NH2/NH-terminated a-Si3N4 (4.3 NH2 nm⁻², 4.3 NH nm⁻²), etch step (*N)SiF3 + HF(g) + H2O(g) → *NH + H2O(g) + SiF4(g) (HF breaking the last Si-N back bond, with H2O as the proton's relay; once the site has reacted with 2 HF; the site also has a dative bond to *NH2), attack on the 1.72 Å bond of Si, initially 1.61, 1.61 and 1.63 Å from its three F neighbours and 1.72 and 2.15 Å from its two N neighbours, 1.16 nm² slab cell by transition-state theory on r²SCAN+rVV10 (remark: this method missed its lab check on barriers; a higher saddle may lie on the way; its edge-sharing tetrahedra may be unusually reactive; one patch of a glass that a learned potential made; one site of one small amorphous model; the surface is metastable, as it has a lower form) => log10 of the rate constant in s⁻¹ for reaction from the adsorbed state at 25 °C -9.7, log10 of the rate constant in s⁻¹ for reaction from the adsorbed state at 250 °C -0.6, log10 of the rate constant in s⁻¹ for reaction from the adsorbed state at 600 °C 4.3
polar orthorhombic (Pca21) Hf0.75Zr0.25O2 with La on 12.5% of the cation sites and compensating vacancies on 3.12% of the O sites, stress-free, one quasi-random Hf21Zr7La4O62 cell, single domain, axis 1 the long one and 3 along the polarization as counted from fluorite by r2SCAN (remark: not checked against measurements) => second-order elastic constant C44 55 GPa, second-order elastic constant C55 52 GPa, second-order elastic constant C66 80 GPa
2×1-reconstructed Ge(100) with both atoms of each dimer terminated by one H apiece, reaction Ge-H* + SiH2Cl2 → Ge-SiH2Cl* + HCl, slab cell with a surface area of 1.28 nm² by HSE06-D3(BJ)//r²SCAN+rVV10 (remark: not checked against measurements) => final-state energy with products adsorbed, relative to reactants at infinite separation 0.06 eV, ΔE, separated reactants → separated products 0.31 eV, desorption energy of the gaseous by-product 0.26 eV
MgO in the rock-salt structure, (111)-oriented film under -2% biaxial strain, space group R-3m, pseudocubic axes with a ≤ b ≤ c, single domain, 0 K, constant strain by LDA (remark: not checked against measurements; r2SCAN+rVV10 misses the rise in permittivity seen in real (Be,Mg)O films) => mean static dielectric constant ε_0 8.63, static dielectric constant ε_s normal to the film plane 8.65, ε_a(0) 8.63, static κ along the b axis 8.63, static permittivity ε_c 8.63
amorphous In-Ga-Zn oxide (In:Ga:Zn = 4:2:3), O atom (bonded to 3 In and 1 Zn; 2.79 Å from the defect) at an O vacancy holding one H (charge -1; as H on metal; the missing O was bonded to 1 In, 1 Ga and 2 Zn; nearest metals In at 1.4 Å, In at 2.1 Å, In at 2.1 Å, Zn at 3.0 Å and Ga at 3.4 Å) by r2SCAN (remark: not checked against measurements; a learned potential made the glass; metals trap two of the electrons, and in HSE06 such forms are almost never as stable as charge +1; without the cell's charged background, about 0.2 eV higher per unit of positive charge; with the core hole its sign may differ) => O 1s binding energy shift in the initial-state approximation, relative to the O mean in the pristine film -0.26 eV, change in the atom's initial-state O 1s binding energy on introducing the defect -0.17 eV
amorphous In-Ga-Zn oxide (In:Ga:Zn = 2:1:1), O atom (bonded to 1 In and 2 Ga; 3.25 Å from the defect) at an O vacancy holding one H (charge -1; as H on metal; the missing O was bonded to 2 In and 1 Ga; nearest metals Ga at 1.5 Å, In at 1.7 Å, In at 2.3 Å, Ga at 3.8 Å and In at 3.9 Å) by r2SCAN (remark: not checked against measurements; a learned potential made the glass; metals trap two of the electrons, and in HSE06 such forms are almost never as stable as charge +1; without the cell's charged background, about 0.2 eV higher per unit of positive charge; with the core hole its sign may differ) => O 1s binding energy shift in the initial-state approximation, relative to the O mean in the pristine film -0.44 eV, change in the atom's initial-state O 1s binding energy on introducing the defect -0.11 eV
clean Cu(111), reaction Hf(MeCp)2Me(OMe) → C14H19HfO* + H* (by C-H scission; Hf(MeCp)2Me(OMe) = methoxo(methyl)bis(methylcyclopentadienyl)hafnium), slab cell with a surface area of 1.48 nm² by RPBE//r²SCAN+rVV10 (remark: r2SCAN+rVV10 missed its lab check on barriers) => activation barrier relative to the adsorbed state 2.11 eV, transition-state level, with the zero of energy at the separated reactants 2.70 eV
H diffusion toward the bulk at the W(110) surface, H areal density 1.8 nm⁻², from the energetically preferred site in the top 2.15 Å to that 2.15–4.3 Å below the surface by RPBE on rescaled rev-vdW-DF2 geometries => overall classical barrier height (ZPE excluded) 0.37 eV
silicon dangling bond with two Si neighbors and one O neighbor, near the interface of a HfO2/SiO2 bilayer on Si(001), 0.5 Å into the Si from interface 4, the lower (001) face of Si against SiO2, total charge 0, reaction: among the atoms of Si-H + HF, a step that breaks Si-H, O-H and Hf-F and forms Si-F, Hf-H and H-H by HISS + transition-state theory with a kT/h prefactor (remark: one path at one site in one model; a more direct path may be much lower; not checked against measurements) => log10 k_r (s⁻¹, ZPE-corrected, T = 125 °C) -21.5, log10 k_r (s⁻¹, ZPE-corrected, T = 400 °C) -7.2
reaction Al(C2H5)3* → Al(C2H5)2* + C2H5* on Al/Ni-terminated NiAl(110) precovered with 5.3 C2H5 per nm², lateral cell area: 0.94 nm² by optB88-vdW//rev-vdW-DF2 (remark: the same calculation in rev-vdW-DF2 missed its lab check on clean surfaces' barriers; the layer rearranges into a lower form than its reference; an adsorbed state may be short-lived; counts from the reactant's rearranged layer; the top may be too high, as its layer is in a higher form than the reactant's) => E_TS − E_IS, with the adsorbed reactant as initial state 1.98 eV
aqueous cleavage of the Si-O bond of Si(OPO(OH)2)(OSiH3)2-OSiH3 (a cluster model of SiO2) by HF, 1 M etchant, 3 more waters treated explicitly, associative channel by r²SCAN-D4/SMD//B3LYP-D4 (remark: this method missed its lab check) => ΔG(separated reactants → reactant complex) at 25 °C -10.6 kJ/mol, first transition-state free energy with respect to infinitely separated reactants (silicon–fluorine bond formation and hydrogen transfer, 25 °C) 19.9 kJ/mol, free energy of intermediate 1 (adduct) at 25 °C with respect to the separated reactants -3.1 kJ/mol, G(TS2) − G(separated reactants) for H transfer at 25 °C 7.9 kJ/mol, ΔG(separated reactants → adduct Int2) at 25 °C 11.6 kJ/mol, G_rel of the 3rd TS (Si-O bond-breaking step, T = 25 °C, zero at isolated reactants) 19.4 kJ/mol
InGaZnO4 (amorphous, low density, 5.24 g/cm³), O atom (bonded to 2 In and 2 Zn; 3.75 Å from the defect) at an O vacancy (charge +2; the missing O was bonded to 1 In, 1 Ga and 1 Zn; nearest metals In at 2.6 Å, Zn at 2.9 Å and Zn at 3.4 Å) by r2SCAN (remark: such values missed their lab check; a learned potential made the glass; includes a lasting rearrangement of the glass) => C_Q (e²qQ/h) of ¹⁷O 3.25 MHz, η (EFG) 0.55
[Ti(OH)4(H2O)]⁻(aq), trigonal bipyramidal, doublet by ωB97M-V/SMD//B3LYP-D4 with no outer waters => E(HOMO) -6.659 eV, lowest unoccupied molecular orbital (LUMO) energy (state may be diffuse) 0.716 eV, continuum-model energy of solvation -351.7 kJ/mol, molecular dipole moment referenced to the center of mass 7.02 D
amorphous In-Ga-Zn oxide (In:Ga:Zn = 1:1:4), Zn atom (bonded to 4 O; 3.29 Å from the defect) at an O vacancy holding one H (charge -1; as H on metal; the missing O was bonded to 1 In, 1 Ga and 2 Zn; nearest metals Zn at 1.6 Å, In at 1.6 Å, Zn at 2.1 Å, Zn at 2.4 Å and Ga at 2.9 Å) by r2SCAN (remark: such values missed their lab check; a learned potential made the glass; it may ionize in a larger cell; metals trap two of the electrons, and in HSE06 such forms are almost never as stable as charge +1) => electric quadrupole interaction constant C_Q(⁶⁷Zn) 13.2 MHz, η (EFG) 0.43
neutral loss of H from rearranged gaseous LaH2(OH)⁺ yielding the fragment ion LaH(OH)⁺ by ωB97M-V//ωB97X-D3(BJ) (remark: not checked against measurements) => E_diss at 0 K 1.89 eV
second transition state in the aqueous cleavage of the Si-O bond of SiF3-OSi(CH3)3 (a cluster model of a silylated oxide or low-k film) by H3PO4, 3 further explicit waters, etchant at 1 mol/L, associative path; at this point: Si-O forms by ωB97M-V/SMD//B3LYP-D4 => WBI of the Si–O bond to the leaving group 0.67, intrinsic atomic orbital (IAO) charge on the Si center 2.00 e, IAO charge on the leaving O -0.98 e, Wiberg index for the partially formed Si-O bond 0.06
O vacancy near the interface of SiO2 on 4H-SiC, polar (0001)/(000-1) faces, 3.1 Å into the amorphous SiO2 from interface 1, the Si face (0001) of 4H-SiC against SiO2, site bonded to 2 Si by r2SCAN (remark: one site in one model; the same calculation in HSE06 missed its lab check) => U_eff (q = +1) -0.94 eV
one added water molecule (whole or as two hydroxyls) in amorphous In-Ga-Zn oxide (In:Ga:Zn = 3:1:1), at a site beside a void where it rests at charge 0 as two hydroxyls, with O bonded to In at 2.18 Å, In at 2.25 Å, In at 2.27 Å, and O bonded to In at 2.20 Å, In at 2.21 Å, Fermi level at the conduction band minimum, against water vapour by HSE06 (remark: a learned potential made the glass; not checked against measurements, and a related check on crystals missed; without dispersion; one site in one model) => formation energy in charge state 0 -1.24 eV
dissociation of adsorbed HF into adsorbed F and H on Ru(0001) with 3.9 preadsorbed CO per nm², lateral cell area: 1.02 nm² by r²SCAN+rVV10//rev-vdW-DF2 (remark: the same calculation in rev-vdW-DF2 missed its lab check on clean surfaces' barriers; it binds differently on the clean surface) => transition-state destabilization relative to the clean surface, both energies referenced to the gas (positive = less stable) -0.04 eV
amorphous In-Ga oxide (In:Ga = 1:2), O atom (neighbours Ga at 1.85 Å (which has 4 O), Ga at 1.87 Å (4 O), Ga at 1.91 Å (4 O); 2.35 Å from the defect) at an O vacancy (charge +2; the missing O was bonded to 4 Ga; nearest metals Ga at 2.1 Å, Ga at 2.1 Å, Ga at 2.1 Å, Ga at 2.2 Å and Ga at 3.3 Å) by r²SCAN ΔSCF (remark: not checked against measurements; a learned potential made the glass; without the cell's charged background, about 0.2 eV higher per unit of positive charge) => O 1s XPS binding energy shift vs. the mean over O atoms in the defect-free film 1.10 eV
α-quartz SiO2, N(O) defect by r²SCAN with HSE06 band edges (remark: the host's gap may be too narrow; this method missed its lab check) => (+1/0) charge transition level above the VBM 1.40 eV, (+1/0) charge transition level below the CBM 6.40 eV, (0/-1) charge transition level above the VBM 3.80 eV, (0/-1) charge transition level below the CBM 3.99 eV
F on O's site in amorphous Ga-Zn oxide (Ga:Zn = 1:1), at an O site originally bonded to Ga at 1.84 Å, Ga at 1.86 Å, Zn at 1.94 Å by HISS (remark: a learned potential made the glass; not checked against measurements; one site in one model) => (+1/-1) charge transition level below the CBM -0.13 eV
CO on CH3C-precovered Ir(111) (4.8 CH3C/nm²), lateral cell area: 1.03 nm² by r²SCAN+rVV10//rev-vdW-DF2 (remark: the same calculation in rev-vdW-DF2 missed its lab check on clean surfaces) => E_ad (negative = bound) -2.25 eV, adsorption energy difference from the bare surface (positive if weaker) 0.18 eV
B1 TaC, Sb(Ta) defect by RPBE (remark: not checked against measurements) => relaxation volume ΔV_rel 5.8 Å^3, dE_f/dε for biaxial strain in the (001) plane, tension positive -184 meV/%, dE_f/dε (uniaxial stress ∥ [100], tensile ε > 0) -78 meV/%